crystal	space group	case	method	result
wurtzite AlN	P63mc	Hf dopant on an Al site complexed with an Al-site vacancy, charge 0, spin 1, about Cs symmetry	PBEsol on HSE06 geometries	total aluminum spin population 0.04 electrons; total hafnium spin population 0.01 electrons; total nitrogen spin population 1.95 electrons
α-Al2O3	-	La dopant on an Al site complexed with a Zn dopant on an Al site, charge 0, spin 1/2, about C1 symmetry	HSE06	total aluminum spin population -0.01 electrons; total lanthanum spin population 0.03 electrons; total oxygen spin population 0.99 electrons; total zinc spin population 0.00 electrons